Simulation summary

Calculations on BeCu2I4 (space group I-42m) with r2SCAN+rVV10 yield a mass density of 5.31 g/cm³, an energy relative to the most stable decomposition products of 15 meV atom⁻¹ and a cohesive energy of 2.94 eV atom⁻¹.
With PBE, we obtain for As2Sn2Sr (space group R-3m) a mass density of 5.49 g/cm³, an energy relative to the most stable decomposition products of -45 meV atom⁻¹, a cohesive energy of 3.33 eV atom⁻¹ and a DOS at EF of 0.03 per eV per atom.
With r2SCAN, we obtain for Ag4Cd2Sr (space group I4/mmm) a mass density of 8.27 g/cm³, an energy relative to the most stable decomposition products of -11 meV atom⁻¹ and a DOS at EF of 0.34 per eV per atom.
With r2SCAN, we obtain for Mg2Hg2Zn (space group P4/m) a mass density of 8.75 g/cm³, a cohesive energy of 1.27 eV atom⁻¹ and a DOS at EF of 0.297 per eV per atom.
Calculations on As2PdRb2 (space group Cmcm) with r2SCAN+rVV10 yield a mass density of 4.73 g/cm³, an energy relative to the most stable decomposition products of -82 meV atom⁻¹ and a cohesive energy of 3.06 eV atom⁻¹.
Calculations on Yb3AlN (space group Pm-3m) with r2SCAN yield a mass density of 8.67 g/cm³, an energy relative to the most stable decomposition products of -18 meV atom⁻¹, a cohesive energy of 3.75 eV atom⁻¹ and a DOS at EF of 3.07 per eV per atom.
With r2SCAN+D4, we obtain for trigonal Te (space group P3121) a mass density of 6.60 g/cm³ and a DOS at EF of 0.459 per eV per atom. When Te (P3121) is measured, the density is 6237 kg/m³ (γ-Se type).
Calculations on Au2P4Sr3Zn2 (space group P-3m1) with r2SCAN+rVV10 yield a mass density of 6.30 g/cm³, an energy relative to the most stable decomposition products of 22 meV atom⁻¹, a cohesive energy of 3.75 eV atom⁻¹ and a DOS at EF of 0.06 per eV per atom.
With r2SCAN+rVV10, we obtain for F4NbO2Sc (space group Amm2) a mass density of 3.23 g/cm³ and a cohesive energy of 6.15 eV atom⁻¹.
With r2SCAN, we obtain for AgO (space group P2/m) a mass density of 7.43 g/cm³, an energy relative to the most stable decomposition products of 19 meV atom⁻¹, a cohesive energy of 2.99 eV atom⁻¹ and a DOS at EF of 0.39 per eV per atom. As measured, AgO (P21/c) has a density of 7.4 g/cm³ (pycnometer).
Calculations on CdI2-type H2O2Zn with r2SCAN+rVV10 yield a mass density of 4.18 g/cm³ and an energy relative to the most stable decomposition products of 17 meV atom⁻¹. Measurements on it find a density of 4 g/cm³ (CdI2 type (C6), high-pressure form, powder, synthesised above 120 kbar at 400 C).
With r2SCAN, we obtain for GaHgLi2 (space group F-43m) a mass density of 7.25 g/cm³, an energy relative to the most stable decomposition products of 14 meV atom⁻¹, a cohesive energy of 1.98 eV atom⁻¹ and a DOS at EF of 0.23 per eV per atom.
Calculations on Be (space group Pm-3n) with r2SCAN yield a mass density of 1.86 g/cm³, an energy relative to the most stable decomposition products of 109 meV atom⁻¹ and a DOS at EF of 0.11 per eV per atom. In the lab, Be (30-layer polytype, P63/mmc) shows a density of 1.85 g/cm³ (polycrystal, grade O-30H, contains minor BeO).
Calculations on hexagonal Na3Sb (space group P63/mmc) with r2SCAN+rVV10 yield a mass density of 2.75 g/cm³, an energy relative to the most stable decomposition products of -84 meV atom⁻¹ and a cohesive energy of 2.11 eV atom⁻¹. Experimentally, it has a density of 2.67 g/cm³ (Na3As type).
Calculations on CdNa2Sb2Yb (space group Pmc21) with r2SCAN+rVV10 yield a mass density of 5.89 g/cm³, an energy relative to the most stable decomposition products of -14 meV atom⁻¹ and a cohesive energy of 2.62 eV atom⁻¹.
With r2SCAN, we obtain for BIr3Sc (space group Pm-3m) a mass density of 15.05 g/cm³, a cohesive energy of 7.02 eV atom⁻¹ and a DOS at EF of 0.42 per eV per atom.
Calculations on BF4Ga (space group I-42m) with r2SCAN+rVV10 yield a mass density of 2.92 g/cm³, an energy relative to the most stable decomposition products of 40 meV atom⁻¹ and a cohesive energy of 4.77 eV atom⁻¹.
With r2SCAN+rVV10, we obtain for NaO4RbS (space group I-4) a mass density of 2.88 g/cm³ and a cohesive energy of 4.33 eV atom⁻¹.
Calculations on Li2O2 (space group Pnma) with r2SCAN yield a mass density of 2.37 g/cm³, an energy relative to the most stable decomposition products of 15 meV atom⁻¹ and a cohesive energy of 3.72 eV atom⁻¹. When Li2O2 (P63/mmc) is measured, the density is 2.31 g/cm³.
Calculations on RuTa2W5 (space group P4/mmm) with PBE yield a mass density of 17.57 g/cm³, an energy relative to the most stable decomposition products of 8 meV atom⁻¹, a cohesive energy of 8.26 eV atom⁻¹ and a DOS at EF of 0.64 per eV per atom.
Calculations on F3GaHK (space group P4bm) with r2SCAN+rVV10 yield a mass density of 3.30 g/cm³ and a cohesive energy of 3.82 eV atom⁻¹.
Calculations on Heusler InNi2Zr with r2SCAN yield a mass density of 8.72 g/cm³, an energy relative to the most stable decomposition products of 1 meV atom⁻¹, a cohesive energy of 4.79 eV atom⁻¹ and a DOS at EF of 0.80 per eV per atom.
Calculations on Be2FeRh (space group Fm-3m) with r2SCAN yield a mass density of 7.21 g/cm³ and a DOS at EF of 0.52 per eV per atom.
Calculations on Hg2K2SbSn (space group P-6m2) with r2SCAN yield a mass density of 5.71 g/cm³, an energy relative to the most stable decomposition products of 59 meV atom⁻¹, a cohesive energy of 1.74 eV atom⁻¹ and a DOS at EF of 0.21 per eV per atom.